First-principles data

We ran DFT-PBEsol on in-plane Ru diffusion at the Cu(111)/TiN(111) coincidence interface (Ti-terminated TiN) (domain-matched at 4:3 surface unit cells, 30° twist, TiN carrying strains of -2.4% and -2.4%) (remark: the same calculation in r2SCAN missed its lab check; an idealized interface) and found that its Em of the Ru–vacancy complex on Cu sites, ∥ [-101] is 0.84 eV and its Em of the Ru–vacancy complex on Cu sites, ∥ [1-21] is 0.84 eV.